First-principles data

## Au$_{3}$O$_{4}$ (space group P2$_{1}$/c, #14), (001) slab, slab thickness = 8.1 Å
DFT (LDA) results
DOS within ~0.2 eV of E$_{F}$: 0.918 states/eV per atom